Crystal	Space group	System	Method	DOS within ~0.2 eV of E_F [states/eV per atom]
scandium hafnium nitride (ScHf2N3)	P-3m1, No. 164	(10-10) face, slab thickness = 11.0 Å	r2SCAN	0.260